Computed values

crystal	space group	case	functional	remark	total-energy difference E − E(ordered Cmmm) [meV/atom]
ReMoO6	P6/mmm	-	DFT-r2SCAN	doubtful	10.45
HfZr2TiN4	Imma	Imma order with 46% unlike pairs	DFT (LDA)	doubtful: it includes the strain energy of another functional's geometry	-16.36
SnSi3O8	Immm	-	PBE+D3	doubtful: it includes the strain energy of another functional's geometry	11.70
Ti3CN2	Cmcm	-	LDA (VWN)	doubtful: it includes the strain energy of another functional's geometry	-0.382